| Formula | Space group | System | Functional | Remark | Result |
|---|---|---|---|---|---|
| (112̄0) ordered W₀.₅Mo₀.₅Ge surface | P6̄m2 | 11.1-Å-thick slab | DFT (LDA) | doubtful: it includes the strain energy of another functional's geometry | γ_surf 2.4 J m⁻² |
| (1 0 0) Al1 Ge2 La1 Ti1 surface | I4̄m2 | 4.1-Å-thick slab | DFT-r2SCAN | - | calculated minimum direct band gap 0.393 eV |
| C3 Ge1 Si8 | Pmm2 | neutral carbon vacancy (next to 2 C), calculated in a cell of 48 atoms | DFT-HSE06 | - | DOS within ~0.4 eV of E_F 0.201 states/eV per atom |
| BaPb3Cu4Te8 | I4mm | - | DFT-r2SCAN | doubtful: the cell and its end members may not have kept one structure | alloy formation enthalpy from the P4/nmm parent compounds BaCuTe₂ and PbCuTe₂ -5.246 meV atom⁻¹ |
| MnRhCoZn | F-43m | (110) surface, 8.2 Å film | GAM | - | DOS within ~0.2 eV of E_F 1.138 states/eV per atom; spin polarization near the Fermi level -58.50 %; maximum local spin moment 3.910 Bohr magnetons |
| Ca4 La1 | R3̄m | - | DFT-r2SCAN | - | formation enthalpy 0.0 eV atom⁻¹ |
| (0 1 0) In1 Pd2 Rh1 Sn2 Y3 surface | Amm2 | 19.9-Å-thick slab | SevenNet-0 (machine-learned potential) | - | γ_surf 1.0 J m⁻² |
| Cl3 H1 Mn1 | P1̄ | atomically thin sheet, thickness 1 layer | SOGGA | not the ground state | calculated E_gap 1.7 eV |
| Hf1 Rh2 Zn1 | P4/mmm | neutral zinc vacancy, 32-atom simulation cell, with respect to the elemental phases | DFT-r2SCAN | - | ΔE_f 2.3 eV |
| Mg3Y3Zn2Al | P31m | neutral Zn vacancy, 27-atom cell | rev-vdW-DF2 | - | DOS within ~0.4 eV of E_F 0.757 states/eV per atom |
| Al2 Ga4 In2 S4 Se3 Te1 | Cm | - | PET-OMat-S+D3(BJ) (machine-learned potential) | - | modulus of rigidity (Hill average) 19.24 GPa; VRH-averaged elastic modulus E 48.15 GPa; maximum phonon frequency at Γ (simulation cell) 410.4 cm^-1; alloy formation enthalpy from the P3m1 parent compounds Ga₂AlInSe₂S₂ and Ga₂AlInTe₂S₂ 1.947 meV atom⁻¹; Poisson's ratio (Voigt–Reuss–Hill average) 0.251 |
| In4Ga2Te3Se3 | Cm | sheet, 1 layer | DFT (LDA) | doubtful | EA 4.3 eV |
| Hf2Au2In | P42/mnm | (101) surface, 10.2 Å film | DFT-PBEsol | - | DOS within ~0.2 eV of E_F 0.627 states/eV per atom |
| wolframite indium tantalate | - | - | DFT-r2SCAN | - | formation enthalpy -2.7 eV atom⁻¹ |
| ordered PbSe₀.₅S₀.₅ | P4/nmm | bismuth at the lead position (next to 1 S and 5 Se), 1/16 substitution | r2SCAN+rVV10 | doubtful | substitutional energy 0.8 eV |
| (1 1 0) Rh1 Ru1 Ti1 Zn1 surface | F4̄3m | 8.5-Å-thick slab | DFT-r2SCAN | - | DOS within ~0.2 eV of E_F 0.557 states/eV per atom |
| (1 1 0) Hf2 Mo1 Ru1 surface | P4/mmm | 6.8-Å-thick slab | HSEsol | - | DOS within ~0.2 eV of E_F 0.825 states/eV per atom |
| Fe1 V2 W1 | Fm3̄m | neutral tungsten vacancy, calculated in a cell of 32 atoms | LDA (VWN) | doubtful: the average over energy may be far from the value at the Fermi level itself, and can even change the other way | DOS within ~0.4 eV of E_F 0.871 states/eV per atom |
| Ge4 Pt1 Sr2 Zn3 | P4̄m2 | - | DFT (LDA) | - | DOS within ~0.4 eV of E_F 0.349 states/eV per atom |
| Chevrel-phase SrMo₆S₈ | - | selenium at the sulfur position (3-fold site), 1/16 substitution | DFT-r2SCAN | - | DOS within ~0.4 eV of E_F 0.480 states/eV per atom |
| Ir1 La1 Zn1 | Pnma | - | DFT-r2SCAN | - | cell parameter a 7.176 Å; length of lattice vector b 4.178 Å; lattice constant c 8.281 Å |
| Al2 Ca1 Te4 | I422 | - | DFT-HSE06 | - | calculated max. energy gap near E_F 2.080 eV; calculated electronic gap between occupied and empty levels 2.080 eV |
| (101̄1) Fe3 Ga2 surface | R3̄m | 4.2-Å-thick slab | MACE-MPA-0 (machine-learned potential) | - | γ_surf 1.4 J m⁻² |
| Ca2Pd2Si | Fdd2 | Hf substituting for Ca, 1 in 12 | DFT-HSE06 | - | substitutional energy 1.6 eV |
| Sc5AlN6 | Cmmm | (010) surface, 6.6 Å film | PET-OMAD-S (machine-learned potential) | - | γ_surf 1.2 J m⁻² |
| In2 Sn1 Te1 | I4̄2d | neutral antisite tin on the tellurium sublattice, 32-atom simulation cell, with respect to the elemental phases | SCAN+rVV10 | doubtful: it includes the strain energy of another functional's geometry | ΔE_f 1.0 eV |
| InBNP | Cm | (010) surface, 7.5 Å film | vdW-DF2 | doubtful: it includes the strain energy of another functional's geometry | γ_surf -0.6 J m⁻² |
| (1 1 0) Mn5 Nb4 Zr1 surface | P4/mmm | 8.6-Å-thick slab | MS-PBEl | doubtful: it includes the strain energy of another functional's geometry | γ_surf 2.6 J m⁻² |
| Cu1 Sb1 Sr1 | P4/nmm | - | DFT (LDA) | - | calculated E_gap 0.0 eV |
| lacroixite (NaAlPO₄F) | - | - | DFT-r2SCAN | - | calculated max. energy gap near E_F 6.604 eV; calculated electronic gap between occupied and empty levels 6.604 eV |
| Ca1 P1 S3 | - | neutral calcium vacancy in a sheet, calculated in a cell of 40 atoms | HISS | doubtful | IP 7.5 eV |
| HfZr2TiN4 | C2/m | (010) surface, 7.9 Å film | r2SCAN+D3(BJ) | - | vacuum work function 3.2 eV |